Computed values

| Compound | Method | Remark | Result |
|---|---|---|---|
| Ca2GeO4(010) (Pnma) grown on TiO2(112) (I4_1/amd) | r²SCAN+rVV10 with HSE06 band edges | - | valence band offset ΔEv (positive if lower in TiO2) 0.33 eV; conduction band offset ΔEc (positive if lower in TiO2) 2.19 eV |
| CuGaSe2(110) (I-42d) grown on ZnGeAs2(110) (I-42d) | r²SCAN+rVV10 with dielectric-dependent hybrid r²SCAN band edges | not checked against measurements | valence band offset ΔEv (positive if lower in ZnGeAs2) -0.32 eV; conduction band offset ΔEc (positive if lower in ZnGeAs2) 0.02 eV |
| I41/amd TiO2(101) on P-4m2 InGaAs2(100) [zincblende (110)] | r²SCAN+rVV10 with HSE06 band edges | - | valence band offset ΔEv (positive if lower in InGaAs2) -3.25 eV; conduction band offset ΔEc (positive if lower in InGaAs2) -0.22 eV |
| PrScO3(001) (Pnma) grown on TlF(001) (Pbcm) | r²SCAN+rVV10 with HSE06 band edges | 4f levels left out | valence band offset ΔEv (positive if lower in TlF) 0.02 eV; conduction band offset ΔEc (positive if lower in TlF) 2.59 eV |